Calculated properties

Formula & Symmetry & Method & Remark & Energy of mixing from SnGe4Si and SnC4Si in the Cm structure [meV/atom] \\
\hline
SnGeC3Si & Cm & r2SCAN meta-GGA & doubtful: the cell and its end members may not have kept one structure & 41.89 \\